Computed values

Si1 Zr2 [I4/mcm, #140], Bi substitutional on Si (Bi_{Si}), site fraction 1/8
functional: LDA
substitution energy: 1.75 eV

Al1 Ir1 Mg1 Zr1 [F-43m, #216]
functional: vdW-DF3-opt1
remark: doubtful: it includes the strain energy of another functional's geometry
energy of formation: -0.65 eV/atom

Pd1 Ru3 Si3 Zr2 [Amm2, #38]
functional: LDA
remark: doubtful: it includes the strain energy of another functional's geometry
energy of formation: -0.79 eV/atom

C1 O1 Ti2 [I4₁/amd, #141], (110) slab, t_film = 6.0 Å
functional: vdW-DF2
theoretical band gap: 0.00 eV

Hg1 Pb1 S3 Zn1 [C2, #5]
functional: PET-OMAD-S+D3(BJ) (machine-learned potential)
energy of formation: -0.48 eV/atom

Al1 Hf2 Mg1 Ni4 [P-3m1, #164], (11-20) slab, t_film = 10.3 Å
functional: r2SCAN
mean distance to the nearest neighbour: 2.491 Å
distance between the film's outermost nuclei: 8.908 Å
shortest distance between two atoms: 2.426 Å

NaCl-type HfC
functional: r2SCAN
density of states within about 0.4 eV of the Fermi level: 0.130 states/eV per atom

LaGe [Pnma], Ga substituting for Ge, 6.25% Ga
functional: r2SCAN
lattice constant a: 8.532 Å
lattice constant b: 4.142 Å
lattice constant c: 6.125 Å
mean distance from the doped site to its 2 nearest neighbours: 2.643 Å
change in volume per atom: 0.177 %

Bi2 O10 Se3 [C2/c, #15], Mn substitutional on Se (Mn_{Se}) (3-fold site), site fraction 1/6
functional: r2SCAN
substitution energy: -2.32 eV

La2AgSi3 [Fmmm], neutral Ag-on-Si antisite (site 2 of 2), 24-atom cell
functional: optB88-vdW
density of states within about 0.4 eV of the Fermi level: 0.507 states/eV per atom

In2 Sc3 Te6 [C2/m, #12]
functional: PBEsol
density of states within about 0.4 eV of the Fermi level: 0.287 states/eV per atom

Fe1 Pd4 Pt4 [I4/mmm, #139]
functional: PBEsol+DMFT
largest lasting moment of a d shell in the paramagnet: 2.964 μB
largest instantaneous moment of a d shell: 3.094 μB

Co2 Fe3 Ni5 [P3m1, #156], Cu substitutional on Ni (Cu_{Ni}) (site 5 of 5), doped with 20% copper
functional: optB88-vdW
density of states within about 0.4 eV of the Fermi level: 1.244 states/eV per atom
spin polarisation near the Fermi level: -32.51 %
net spin moment of the cell: 12.31 μB
largest spin moment on one atom: 2.294 μB

In1 S4 Tl5 [C2/m, #12], nanosheet, 2 ML
functional: r2SCAN+rVV10
electron affinity: 3.87 eV

Ir2 La1 Ta2 [I4/mmm, #139]
functional: TM
density of states within about 0.4 eV of the Fermi level: 0.616 states/eV per atom

Sn1 V1 [I4/mmm, #139], (001) slab, t_film = 22.3 Å
functional: PET-MAD-S 1.6 (machine-learned potential)
surface energy: 0.60 J/m2

HfSn2S2Se4 [P3m1], N substituting for S (next to 3 Hf), 1 in 8
functional: rVV10
substitution energy: 1.55 eV

Rb3LuF6 [C2/m]
functional: PBEsol
lowest optical phonon at the zone centre (negative if imaginary): 22.32 cm⁻¹

In1 Pd1 Zr6 [Pm-3, #200], Pb substitutional on In (Pb_{In}), site fraction 1/4
functional: r2SCAN
lattice constant a: 5.556 Å
mean distance from the doped site to its 12 nearest neighbours: 3.135 Å
change in volume per atom: 0.285 %

Ca2 In3 Pd2 [C2/m, #12]
functional: r2SCAN
shortest distance between two atoms: 2.733 Å

Ag1 S2 Y1 [C2/m, #12], (001) slab, t_film = 12.2 Å
functional: HISS+SOC
ionization energy: 6.26 eV

Mg3N2 [Ia-3], Be substituting for Mg, 1 in 24
functional: PBEsol
substitution energy: 0.51 eV

Cu1 Pd2 Zr1 [Pmmn, #59], (100) slab, t_film = 9.1 Å
functional: r2SCAN+SOC
theoretical band gap: 0.00 eV

Po1 Ti1 [P6₃/mmc, #194], (10-10) slab, t_film = 12.9 Å
functional: LDA
work function: 3.91 eV

Ag12 Au2 In5 [C2/m, #12]
functional: PBEsol
lattice constant a: 13.06 Å
lattice constant b: 7.708 Å
lattice constant c: 6.989 Å
density: 10.68 g/cm³
mean distance to the nearest neighbour: 2.807 Å
β of the conventional cell: 90.59 °

La1 Mg1 Ni2 P2 [P-3m1, #164], (11-20) slab, t_film = 7.9 Å
functional: r2SCAN+rVV10
density of states within about 0.2 eV of the Fermi level: 0.576 states/eV per atom

sillimanite (Al₂SiO₅) [Pnma, #62], Ni substitutional on Al (Ni_{Al}) (6-fold site), site fraction 1/8
functional: r2SCAN
largest spin moment on one atom: 2.044 μB

C1 N1 Ta2 [P-6m2, #187], (11-20) slab, t_film = 5.9 Å
functional: optB88-vdW
density of states within about 0.2 eV of the Fermi level: 0.592 states/eV per atom

Ge1 O8 Si3 [P-4, #81]
functional: r2SCAN
onset of strong absorption (10 per μm): 7.208 eV
reflectance at 589 nm: 4.170 %
refractive index at 589 nm: 1.513
extinction coefficient at 589 nm: 0.000
refractive index at 193 nm: 1.714
extinction coefficient at 193 nm: 0.016

Mo5 W7 [Cmmm, #65], vanadium substitutional on W (site 2 of 3), site fraction 1/14
functional: r2SCAN+D3(BJ)
density of states within about 0.4 eV of the Fermi level: 0.495 states/eV per atom

C2 Cr1 Ta1 [P4/mmm, #123], (110) slab, t_film = 4.3 Å
functional: PBEsol
surface energy: 1.71 J/m2

ScIrGa [Pnma], Pb substituting for Ga, 1 in 8
functional: vdW-DF3-opt1
density of states within about 0.4 eV of the Fermi level: 0.532 states/eV per atom